Calculated properties

DFT (r2SCAN) run on low-density amorphous InGaZnO4 (5.24 g/cm³), O atom (bonded to 3 In and 1 Ga; 3.06 Å from the defect) at interstitial H (charge +1; as a hydroxyl; nearest metals Zn at 2.4 Å, Zn at 2.4 Å, In at 2.7 Å, In at 2.7 Å and In at 2.7 Å) (remark: such values missed their lab check; a learned potential made the glass) finished: ¹⁷O NMR quadrupolar coupling parameter C_Q = -2.35 MHz, EFG asymmetry parameter η = 0.79
LAK on r2SCAN geometries run on amorphous oxide with a metal composition of In:Ga:Zn = 1:3:6, O atom (neighbours Ga at 1.80 Å (which has 4 O), Zn at 1.93 Å (4 O), Zn at 1.99 Å (4 O); 3.05 Å from the defect) at interstitial H (charge -1; as H on metal; nearest metals Ga at 1.6 Å, Zn at 2.0 Å, Zn at 2.1 Å, Zn at 3.2 Å and Zn at 3.3 Å) (remark: such values missed their lab check; a learned potential made the glass; usually not the lowest form at this charge) finished: ¹⁷O NMR quadrupolar coupling parameter C_Q = 4.49 MHz, EFG asymmetry parameter η = 0.77
DFT (r2SCAN) run on amorphous Ga-Zn-O with Ga:Zn = 1:1, O atom (bonded to 2 Ga and 1 Zn; 2.65 Å from the defect) at an O vacancy (charge 0; the missing O was bonded to 1 Ga and 2 Zn; nearest metals Ga at 1.4 Å, Zn at 1.6 Å, Zn at 2.2 Å, Ga at 3.1 Å and Ga at 3.5 Å) (remark: such values missed their lab check; a learned potential made the glass) finished: ¹⁷O NMR quadrupolar coupling parameter C_Q = 5.19 MHz, EFG asymmetry parameter η = 0.18